(11-20) ordered Cd0.8Hg0.2S surface (space group R3m), 6.2 Å thin film; MACE-MPA-0 (machine-learned potential); surface energy γ: 0.3 J/m^2
(010) Ta3CN2 surface (space group Amm2), 18.5 Å thin film; PET-OMAD-S (machine-learned potential); surface energy γ: 3.2 J/m^2
(11-20) Ga2SbBi surface (space group R3m), 4.5 Å thin film; PET-OMat-S (machine-learned potential); surface energy γ: 0.3 J/m^2
PdAu (space group P4/nmm), (100) surface, 8.6 Å film; PET-OMAD-S (machine-learned potential); surface energy γ: 1.6 J/m^2
(10-10) hexagonal close-packed Zr surface, 11.0 Å thin film; PBEsol; surface energy γ: 1.8 J/m^2; vs experimental value: Zr (α (hcp), P63/mmc): mean surface energy = 1.9 J/m²
(010) Ga2Al2P3As surface (space group Cm), 9.8 Å thin film; PET-OMat-S (machine-learned potential); surface energy γ: 0.8 J/m^2
(010) Fe2Ni3Al5 surface (space group C2/m), 4.0 Å thin film; PET-OMat-S (machine-learned potential); surface energy γ: 1.8 J/m^2
(11-20) Pb4SnSe5 surface (space group R-3m), 8.7 Å thin film; PBE; surface energy γ: 0.2 J/m^2
(010) ordered Zr0.5Ti0.5Si2 surface (space group Amm2), 5.4 Å thin film; PET-OMAD-S (machine-learned potential); surface energy γ: 2.1 J/m^2
(100) Zr4AgCu surface (space group C2/m), 22.7 Å thin film; PBEsol; surface energy γ: 2.3 J/m^2
(11-20) NiFe surface (space group P-6m2), 6.2 Å thin film; PBE (remark: doubtful: it includes the strain energy of another functional's geometry); surface energy γ: 2.6 J/m^2
(110) KCl surface, 15.8 Å thin film; PBE; surface energy γ: 0.3 J/m^2; vs experimental value: KCl (Fm-3m): mean surface energy = 0.11 J/m² (298 K)
(001) NiSi surface (space group Pmmn), 14.0 Å thin film; PBEsol; surface energy γ: 2.1 J/m^2
(110) WGeSi surface (space group I4mm), 11.6 Å thin film; PET-OMat-S (machine-learned potential); surface energy γ: 1.7 J/m^2
(010) Li2PdO2 surface (space group Immm), 7.6 Å thin film; PW91 (remark: doubtful: it includes the strain energy of another functional's geometry); surface energy γ: 0.6 J/m^2
MgSn (space group Pmmn), (100) surface, 7.1 Å film; MACE-MPA-0 (machine-learned potential); surface energy γ: 0.4 J/m^2
zinc-blende GaP (space group F-43m), (110) surface, 9.6 Å film; MACE-MPA-0+D3(BJ) (machine-learned potential); surface energy γ: 1.0 J/m^2; vs experimental value: surface energy = 1.5 J/m² (single crystal, (110) face, indentation bend fracture)
(11-20) YScInN3 surface (space group P3m1), 5.0 Å thin film; MACE-MPA-0+D3(BJ) (machine-learned potential); surface energy γ: 2.4 J/m^2
(100) VTiGe2 surface (space group Immm), 3.6 Å thin film; PBE; surface energy γ: 1.7 J/m^2
(11-20) CuPt-ordered In0.5Ga0.5As surface, 10.4 Å thin film; r2SCAN; surface energy γ: 0.6 J/m^2
(110) Heusler Ni2MnSn surface (space group Fm-3m), 4.3 Å thin film; PBE; surface energy γ: 1.2 J/m^2
(10-10) ε-TaN surface (space group P-62m), 7.5 Å thin film; PBE (remark: doubtful: it includes the strain energy of another functional's geometry); surface energy γ: 2.7 J/m^2
(001) Li4RhH4 surface (space group I4/m), 8.1 Å thin film; PBE+rVV10L (remark: doubtful: it includes the strain energy of another functional's geometry); surface energy γ: 0.7 J/m^2
(110) beta-SbO2 surface (space group C2/c), 7.9 Å thin film; rSCAN (remark: doubtful: it includes the strain energy of another functional's geometry); surface energy γ: 1.3 J/m^2